Calculated properties

According to r²SCAN, LiAs (P2₁2₁2₁) has a density ρ of 3.65 g/cm3, an energy above the lowest-energy combination of other phases of 8 meV per atom and an atomisation energy per atom of 2.79 eV per atom. As measured, LiAs (monoclinic, P21/c) has a density of 3.77 g/cm³ (X-ray).
At the r²SCAN+rVV10 level, Tl₄SrV₂O₈ (C2) shows a density ρ of 7.17 g/cm3, an energy above the lowest-energy combination of other phases of 3 meV per atom and an atomisation energy per atom of 5.06 eV per atom.
At the r²SCAN level, LaSbS (P4/nmm) shows a density ρ of 6.08 g/cm3, an energy above the lowest-energy combination of other phases of -82 meV per atom, an atomisation energy per atom of 4.97 eV per atom and a density of states at the Fermi energy of 0.09 per eV per atom.
At the optB86b-vdW level, NbSeI (F4̄3m) shows a density ρ of 6.31 g/cm3 and an energy above the lowest-energy combination of other phases of 8 meV per atom.
At the DFT-LDA level, wurtzite ZnTe (P6₃mc) shows a density ρ of 5.95 g/cm3. Experimentally, ZnTe (cubic, F-43m) has a density of 5.636 g/cm³ (single crystal, 298 K).
At the r²SCAN level, K3CuSi4 (Ama2) shows a density ρ of 2.06 g/cm3, an energy above the lowest-energy combination of other phases of 37 meV per atom and an atomisation energy per atom of 3.22 eV per atom.
At the r²SCAN+rVV10 level, PNS₂ (P1) shows a density ρ of 2.35 g/cm3 and an atomisation energy per atom of 3.77 eV per atom.
At the r²SCAN level, Bf-TiB shows a density ρ of 4.60 g/cm3, an energy above the lowest-energy combination of other phases of -14 meV per atom, an atomisation energy per atom of 6.33 eV per atom and a density of states at the Fermi energy of 0.46 per eV per atom. In experiments on TiB (Pnma), the density is 4.565 g/cm³ (X-ray density) and the cohesive energy is 279 kcal/mol (298 K).
At the r²SCAN level, ordered AgBr₀.₅Cl₀.₅ (P4/mmm) shows a density ρ of 6.03 g/cm3, an energy above the lowest-energy combination of other phases of 6 meV per atom and an atomisation energy per atom of 2.63 eV per atom.
At the r²SCAN level, TbTl₇ (P4/mmm) shows a density ρ of 11.63 g/cm3 and a density of states at the Fermi energy of 0.521 per eV per atom.
According to r²SCAN, Ag6ZnGa (Fm-3m) has a density ρ of 9.73 g/cm3, an energy above the lowest-energy combination of other phases of 39 meV per atom, an atomisation energy per atom of 2.67 eV per atom and a density of states at the Fermi energy of 0.29 per eV per atom.
According to r²SCAN, BaCuSi2As3 (P-62m) has a density ρ of 4.44 g/cm3, an energy above the lowest-energy combination of other phases of 125 meV per atom and an atomisation energy per atom of 3.80 eV per atom.